amorphous oxide of In and Zn in the atomic ratio 1:5, H atom (of a hydroxyl; nearest O at 0.977 and 2.07 Å; its O has Zn at 2.04 Å (which has 4 O), Zn at 2.06 Å (4 O), Zn at 2.09 Å (4 O)) at interstitial H (charge -1; as a hydroxyl; nearest metals Zn at 2.4 Å, Zn at 2.4 Å, Zn at 2.5 Å, Zn at 2.6 Å and Zn at 2.6 Å); LAK on r2SCAN geometries (remark: such values missed their lab check, which had only other elements; a learned potential made the glass; it may ionize in a larger cell; metals trap two of the electrons, and in HSE06 such forms are almost never as stable as charge +1; includes a lasting rearrangement of the glass); ²H quadrupole coupling constant C_Q 0.258 MHz; ηQ 0.01
intermediate complex in the gas-phase conversion of ZrF4 and SiHCl3 into Zr(SiCl3)F3 and HF, singlet spin state, no reacting bonds other than Zr–F (old) and H–F (new); ωB97X-D3(BJ); length of the Zr–F bond that is cleaved in the reaction 2.38 Å; Mayer bond order of the Zr–F bond broken in the reaction 0.22; length of the H–Si bond that is cleaved in the reaction 2.20 Å; Mayer bond order of the H–Si bond broken in the reaction 0.18; r_Zr–Si (bond formed during the reaction) 3.48 Å; bond order (Mayer) of the Zr–Si bond formed on going from reactants to products 0.00
2×1-reconstructed clean Si(001) surface at +3.0% biaxial in-plane strain, neutral S atom on Si's site, surface supercell of 2.51 nm²; rev-vdW-DF2//r2SCAN+rVV10 (remark: r2SCAN+rVV10 missed its lab check; a bare dimer is flat rather than buckled in some state; on this stretched face a flat dimer may be lower; the dopant has lost some of that site's bonds; the reference's carrier lies at the surface, so it depends on that one's depth); E(top layer) − E(layer 9) -2.64 eV; third-layer segregation energy under a dimer row, referenced to the ninth layer, negative if favourable -1.15 eV
one Re atom on free-standing monolayer 1H-WS2 with two neighbouring empty S columns; RPBE on r2SCAN+rVV10 geometries (remark: the same calculation in r2SCAN+rVV10 missed its lab check); penetration transition-state energy vs. free atom -2.29 eV; ΔETS for passing through the sheet (ref. adatom on pristine sheet) -1.85 eV
HfZrO4 (Pc), Ga on Hf's site next to Y on Zr's site, polar orthorhombic phase, Hf and Zr in alternate (001) planes, charge -1, spin 1/2, about C1 symmetry, nucleus: Ga with 6 O at 1.98 to 2.06 Å, part of the defect, 2.0 Å from the atom with the most spin; r2SCAN on HSE06 geometries (remark: this charge is never the stable one); nuclear quadrupole coupling constant (NQCC) of gallium-69 11.7 MHz; atomic spin population (Voronoi partitioning) -0.009 electrons
amorphous In-Ga-Zn oxide (In:Ga:Zn = 4:1:1), O atom (neighbours Ga at 1.96 Å (which has 5 O), In at 2.19 Å (6 O), In at 2.19 Å (5 O), In at 2.32 Å (7 O); 3.99 Å from the defect) at an O vacancy with one H 2.6 Å away (charge -1; as H on metal; the missing O was bonded to 3 In and 1 Zn; the metals nearest to the vacant site are Ga at 1.7 Å, In at 1.7 Å, In at 2.5 Å, In at 2.9 Å and Zn at 3.2 Å); DFT-r2SCAN (remark: such values missed their lab check; a learned potential made the glass; metals trap two of the electrons, and in HSE06 such forms are almost never as stable as charge +1; the sign means little, as η is near 1); ¹⁷O C_Q -2.38 MHz; ηQ 0.84
amorphous In-Ga oxide (In:Ga = 1:2), O atom (bonded to 1 In and 2 Ga; 2.61 Å from the defect) at an O vacancy holding two H (charge 0; as two H on metals; the missing O was bonded to 3 Ga; nearest metals Ga at 1.9 Å, Ga at 2.3 Å, Ga at 2.7 Å, Ga at 3.0 Å and Ga at 3.3 Å); LAK on r2SCAN geometries (remark: such values missed their lab check; a learned potential made the glass; includes a lasting rearrangement of the glass); ¹⁷O C_Q 4.72 MHz
gaseous LaCl3(CO), name: carbonyltrichlorolanthanum; ωB97M-V without VV10//ωB97X-D3(BJ); permanent electric dipole moment 0.54 D
shorted Hf0.5Zr0.5O2-based FeCAP (Pca21 phase, (111) orientation) with Pt(111) electrodes, 6 cation planes thick, ordered alloy, fcc Pt strained to fit the film, abrupt single-domain model, polarization counted from cubic fluorite, with 1/2 O removed for each outermost cation at its top interface, polarized toward the top interface, planes counted from the interface that the polarization points away from; r2SCAN+rVV10 (remark: not checked against measurements; an electrode reconstructed); N(EF) in cation plane 1 0.031 per eV per cation; N(EF) in cation plane 2 0.0021 per eV per cation; N(EF) in cation plane 3 0.00012 per eV per cation; N(EF) in cation plane 4 0.00018 per eV per cation; N(EF) in cation plane 5 0.0032 per eV per cation; N(EF) in cation plane 6 0.063 per eV per cation
N diffusion along the Σ9 (221)[1-10] symmetric tilt grain boundary in fcc Cu; DFT-r2SCAN (remark: this method missed its lab check); diffusion activation energy along [1-10], including any defect formation 0.27 eV; diffusion activation energy along [11-4], including any defect formation 1.03 eV; activation energy in the easiest direction minus the bulk value -0.81 eV; activation energy of the triple product sδD_gb minus that of bulk diffusion (easiest direction) -1.39 eV
Al2SiO5 in the amorphous state, reaction Al-O + NH3 → Al-NH2 + H-O of one molecule with one Al-O bond, one representative scissile bond (1.8 Å), attacked Al centre bound to 4 O, leaving-group O bound to 1 Si and 2 Al at 92° and 138° to the scissile bond; transition-state theory on r2SCAN+rVV10 (remark: not checked against measurements; a learned potential made the glass; other bonds change too; rough, as the saddle's unstable mode wasn't resolved; no tunnelling or back reaction); log10(A/s⁻¹) at 25 °C (ZPE term included in A) 13.8; log10(A/s⁻¹) at 400 °C (ZPE term included in A) 13.3; log10(A/s⁻¹) at 900 °C (ZPE term included in A) 13.1
V_O near the a-SiO2/β-Ga2O3(-201) interface, 5.1 Å into the amorphous SiO2 from interface 1, total charge 0, reaction: Si-Si + H2 → Si-H + H-Si; HISS + transition-state theory with a kT/h prefactor (remark: one path at one site in one model; the reactants have a lower arrangement; not checked against measurements); log10 kf (kf in s⁻¹, ZPE-corrected) at 125 °C -11.8; log10 kf (kf in s⁻¹, ZPE-corrected) at 400 °C -1.5
initially bare monoclinic WO3(001), after adsorbing 5.5 HCl per nm², 1.08 nm² cell; HSE06//r2SCAN+rVV10; valence band edge of the top half of the slab, referenced to the vacuum level -8.39 eV; lowest empty level of the top half of the slab, measured from vacuum -5.98 eV
N2H4 adsorbate on a clean bixbyite In2O3(111) slab, molecular adsorption, coverage 0.56 nm⁻²; r2SCAN+rVV10; adsorption energy (negative if bound) -1.58 eV
aluminum nitride, Hf_Al-Si_Al associate, charge -1, spin 1/2, about Cs symmetry, nucleus: Al with 4 N at 1.88 to 1.90 Å, 5.5 Å from the atom with the most spin, mean of 2 alike; r2SCAN on HSE06 geometries; ²⁷Al quadrupolar coupling constant 2.36 MHz; atomic spin population (Voronoi partitioning) 0.004 electrons
substitutional Au on the Ti site in amorphous TiN, site-averaged; PBEsol on r2SCAN geometries (remark: not checked against measurements; a learned potential made the glass; some hops differ from the host atom's; some hops don't start from their lowest state; only 2 sites gave a value; sites were chosen for an easy hop of the host's atom); vacancy binding energy, Eb, with a neighbouring Ti vacancy (positive if attractive) -0.10 eV
a single Pd adatom on hydroxylated monoclinic HfO2(-111), with 2.3 terminal OH and 2.3 bridging OH per nm², unreacted with the surface; HSE06+D3(BJ)//r2SCAN+rVV10 (remark: the same calculation in r2SCAN+rVV10 missed its lab check); adatom adsorption energy vs. free atom, sign chosen so that positive means bound 2.17 eV
dried non-crystalline SiO2 with strained, surface-exposed Si and free OH at an areal density of 1.4 nm⁻², C atom (bonded to H and 2 C; one of 5 alike) of intact adsorbed aniline, adsorbed at a surface density of 0.69 × 10¹⁴ per cm²; HSE06 ΔSCF on r2SCAN+rVV10 geometries (remark: not checked against measurements; one small patch, and a learned potential made the glass; the surface is metastable, as it has a lower form); core-level C 1s binding-energy shift relative to C bonded to H and 2 C in gaseous aniline, a mean over 5 such atoms 0.75 eV
N on O's site with added F near the interface of amorphous SiO2 on amorphous InGaZnO4, 6.5 Å into the amorphous InGaZnO4 from interface 1; HISS (remark: one site in one model; includes a wider rearrangement of the stack; an unsure charge correction; not checked against measurements); binding energy Eb referenced to an isolated F atom, positive for a bound state, with the defect charge unchanged at +4 2.85 eV; binding energy Eb referenced to an isolated F atom, positive for a bound state, with the defect charge unchanged at +3 3.87 eV; binding energy Eb referenced to an isolated F atom, positive for a bound state, with the defect charge unchanged at +2 3.55 eV; F binding energy with EF at midgap of a-InGaZnO4 (free-atom reference, positive = bound) 2.85 eV
hexagonal tantalum disilicide (P6_222), Bi_Ta, chemical potentials bounded by the elemental phases or spontaneous vacancy formation, competing compounds not considered; optB86b-vdW on r2SCAN geometries (remark: not checked against measurements); solution energy of Bi under Ta-rich conditions, relative to bulk Bi 6.34 eV; solution energy of Bi under Si-rich conditions, relative to bulk Bi 4.98 eV
silicon, Al_Si-Te_Si associate, global-minimum configuration found for each charge state; DFT-HSE06 (remark: a charge isn't stable at this strain); formation energy shift for q = 0 under -2% in-plane biaxial strain on (001), energetically preferred orientation 199 meV; formation energy shift for q = 0 under +2% in-plane biaxial strain on (001), energetically preferred orientation -306 meV
SiH3Cl adsorbed on Si-terminated C54-TiSi2(111) precovered with 1.7 C6H6 per nm², 1.82 nm² cell; rev-vdW-DF2 (remark: this method missed its lab check on clean surfaces; a pose with a barely broken bond is lower; an adsorbed state may be short-lived); adsorption energy E_ads (negative = bound) -0.54 eV
reaction 6 Al(C2H5)3(g) + 1/2 [ScCl3]2(g) → Al3Sc(s) + 3 Al(C2H5)2Cl(g) + 12 C2H4(g) + 6 H2(g); CCSD(T) with measured sublimation enthalpies and rev-vdW-DF2's formation energy of the solid; heat of reaction at 298 K (ΔH) 8.93 eV
PdSi (Pnma), free-standing 0.99 nm diameter [010] nanowire, 18 atoms per repeat, as Pd9Si9, 300 K, current along the wire; DFT-r2SCAN (remark: not checked against measurements); ballistic conductance Gb with EF shifted by -0.2 eV 5.78 G₀; ballistic conductance Gb with EF shifted by -0.1 eV 5.18 G₀; ballistic conductance Gb with EF shifted by +0.1 eV 3.26 G₀; ballistic conductance Gb with EF shifted by +0.2 eV 4.90 G₀